Calculated properties

Q: What does r2SCAN meta-GGA give for PbGe3Sn8S8Te2Se2 in Cm, monoclinic (remark: doubtful: the cell and its end members may not have kept one structure)?
A: The mixing enthalpy with respect to Cm Pb2Sn4S4TeSe and Cm Ge2Sn4S4TeSe is -1.199 meV/atom.

Task: estimate the r2SCAN meta-GGA result for Pb3GeSn8S8Te2Se2 in Cm, monoclinic (remark: doubtful: the cell and its end members may not have kept one structure).
Answer: mixing enthalpy with respect to Cm Pb2Sn4S4TeSe and Cm Ge2Sn4S4TeSe 2.419 meV/atom